Calculated properties

When aniline adsorbed on bare β-Si3N4(10-10) (coverage 0.76 per nm², reacted: split into C6H6N (on Si) and H (on N), 1 N-H bond opened) is calculated with rev-vdW-DF2//r2SCAN+rVV10 (remark: not checked against measurements; other products may be lower), the energy change on reactive adsorption of the gas-phase molecule (negative if exothermic) is -4.27 eV.
When the point defect Ba_Hf in monoclinic HfO2 (#14) (charge -1, spin 1/2, about C1 symmetry, nucleus: Hf with 7 O at 2.04 to 2.21 Å, 2.16 Å from the atom with the most spin) is calculated with PBEsol on HSE06 geometries (remark: this charge is never the stable one; the isotropic part lacks core polarization), the isotropic hyperfine coupling constant of ¹⁷⁷Hf is -8.48 MHz and the ¹⁷⁷Hf dipolar HFC A_dip (A∥ = A_iso + 2A_dip) is -0.41 MHz.
We ran transition-state theory on HSE06-D3(BJ)//r2SCAN+rVV10 on the reaction SiH2Br2(g) → SiH2Br* + Br* (dissociative adsorption; the two halves go to the two atoms of one dimer) at whichever two nearby dimer atoms give the lowest path (bare Si and bare Si) on clean Si(001)-(2×1) surface (lateral cell area of 2.36 nm²) (remark: r2SCAN+rVV10 missed its lab check on barriers) and found that its log10[k(400 °C)/s⁻¹], starting from the adsorbed state is 11.1, its log10[k(600 °C)/s⁻¹], starting from the adsorbed state is 11.3 and its log10[k(800 °C)/s⁻¹], starting from the adsorbed state is 11.4.
When WSe2 (P63/mmc) (2H polytype, in tension along [10-10], other stresses relaxed) is calculated with rev-vdW-DF2, the true tensile stress at 30% strain is 22.7 GPa and the true tensile stress at 32.5% strain is 22.0 GPa.
When the etch step (*N)(*O)2Si(OH) + H2O(g) + H2O(g) → (*O)2Si(OH)2 + *NH + H2O(g) (H2O breaking the Si-N back bond, with a second H2O as the proton's relay) on amorphous Si2N2O with 1.7 NH2, 3.4 OH and 3.4 NH per nm² (at the Si that starts bonded to O at 1.62, O at 1.63, O at 1.63 and N at 1.71 Å, whose 1.71 Å bond breaks, 1.18 nm² cell) is calculated with r2SCAN+rVV10 (remark: one patch of a glass that a learned potential made; one site of one small amorphous model; the surface is metastable, as it has a lower form), the lower bound on the magnitude of the TS imaginary frequency is 513 cm-1.
We ran r2SCAN+rVV10 on the band of the bend of SH bonded to Zn (one mode per cell) at the reacting site before the step S-H* + HfCl4 → S-HfCl3* + HCl on zinc-blende ZnS(110), with one H2S for each top Zn, a third of them split into SH and H (1.2 nm² cell) and found that its harmonic vibrational wavenumber ν̃ is 562 cm-1 and its harmonic wavenumber with deuterium substituted for hydrogen is 411 cm-1.
We ran harmonic transition-state theory on r2SCAN+rVV10//rev-vdW-DF2 on (CH3)3CN* dissociation into CH3C(CH2)(CH3)N* and H* on the Si-terminated (112) surface of tetragonal MoSi2 with 7.3 preadsorbed N atoms per nm² (lateral cell area: 1.24 nm²) (remark: the same calculation in rev-vdW-DF2 missed its lab check on clean surfaces' barriers; the surface itself rearranges; an adsorbed state may be short-lived; the layer has a lower arrangement that the search missed; may include a further rebuilding of the surface) and found that its log10 of the rate constant of the forward reaction in s⁻¹ at 200 °C is -4.7, its log10 of the rate constant of the forward reaction in s⁻¹ at 300 °C is -1.7 and its log10 of the rate constant of the forward reaction in s⁻¹ at 400 °C is 0.5.
When the Al_Si–As_Si pair in α-quartz SiO2 (#154) (lowest-energy structure taken separately for each charge) is calculated with HSEsol (remark: not checked against measurements), the relaxation volume of the defect with charge +1, electron chemical potential at the VBM is 0.9 Å^3 and the ΔV_rel (q = +1, EF = EC) is 17.6 Å^3.
We ran HSE06 at r2SCAN's lattice on the Si_Al–Vac_Al pair in alpha-Al2O3 (#167) (C3 geometry, q = +1) (remark: the ground state's spin is unsure) and found that its ⟨d(Si–O)⟩ over 3 O neighbors of the defect Si is 1.762 Å.
We ran PBEsol on HSE06 geometries on the Li_Ga–Mn_Ga pair in GaN (charge -2, spin 2, about Cs symmetry, nucleus: Ga with 4 N at 1.93 to 1.96 Å, 3.23 Å from the atom with the most spin, mean of 2 alike) and found that its e²qQ/h for ⁶⁹Ga is -6.41 MHz and its local spin population from Voronoi analysis is 0.011 electrons.
When c-CeO2(100) (fluorite, Fm-3m, free-standing slab, 6 cation layers) (-2% in-plane biaxial strain, unpassivated) is calculated with LDA on r2SCAN+rVV10 geometries (remark: not checked against measurements), the surface energy per unit area (mean of both faces, relative to the equally strained crystal) is 1.93 J/m^2, the energy relative to the bulk cubic (fluorite, Fm-3m) phase without strain is 561.6 meV per cation, the energy of the equally strained crystal that it was cut from relative to the bulk cubic (fluorite, Fm-3m) phase without strain is -5.9 meV per cation and the size of the vacuum-level shift from one face to the other is 0.00 eV.
When F-doped Σ13 (431)[-111] symmetric tilt grain boundary in fcc Cu (0.98 nm² per solute atom) is calculated with r²SCAN (remark: only its sign was checked against measurements), the ΔW_sep per solute atom (Rice-Wang), solute at the most stable site of either fracture surface, negative for embrittlement is -1.41 eV and the change in the Griffith work of interfacial separation due to the solute (most stable site on either fracture surface) is -0.23 J/m^2.